Calculated properties

We ran r2SCAN+rVV10 on BeS<sub>2</sub>Zn in I-42d, tetragonal and found that its modulus of elasticity in shear is 50 GPa and its modulus of elasticity is 127 GPa.
We ran r2SCAN+rVV10 on H<sub>3</sub>PtSr in C2/c, monoclinic and found that its modulus of elasticity in shear is 22 GPa and its modulus of elasticity is 58 GPa.
When Co7ZnB4 in Amm2 is calculated with DFT-r2SCAN, the modulus of elasticity in shear is 123 GPa and the modulus of elasticity is 317 GPa.
When Ag<sub>3</sub>Ge<sub>2</sub>P<sub>6</sub>Sn<sub>3</sub> in I-43m, cubic is calculated with r2SCAN+rVV10, the modulus of elasticity in shear is 31 GPa and the modulus of elasticity is 80 GPa.
When Ga<sub>2</sub>MgS<sub>2</sub>Se<sub>2</sub> in C2, monoclinic is calculated with DFT-r2SCAN, the modulus of elasticity in shear is 23 GPa and the modulus of elasticity is 57 GPa.
When cubic As<sub>2</sub>Ni is calculated with DFT-r2SCAN, the modulus of elasticity in shear is 75 GPa and the modulus of elasticity is 189 GPa.
When Be3AgCu5Co in P4mm is calculated with DFT-r2SCAN, the modulus of elasticity in shear is 71 GPa and the modulus of elasticity is 186 GPa.
We ran DFT-r2SCAN on B<sub>4</sub>Mg<sub>4</sub>O in P-3m1, trigonal and found that its modulus of elasticity in shear is 66 GPa and its modulus of elasticity is 169 GPa.
When Ag<sub>5</sub>Te<sub>4</sub> in Pmm2, orthorhombic is calculated with DFT-r2SCAN, the modulus of elasticity in shear is 9 GPa and the modulus of elasticity is 24 GPa.
We ran DFT-r2SCAN on NbVO5 in Pnma and found that its modulus of elasticity in shear is 43 GPa and its modulus of elasticity is 115 GPa.
When Cs<sub>2</sub>NaNiPd<sub>2</sub>RhTe<sub>6</sub> in C2/m, monoclinic is calculated with r2SCAN+rVV10, the modulus of elasticity in shear is 17 GPa and the modulus of elasticity is 44 GPa.
When Zr8Al4C11 in P63/mmc is calculated with DFT-r2SCAN, the modulus of elasticity in shear is 137 GPa and the modulus of elasticity is 337 GPa.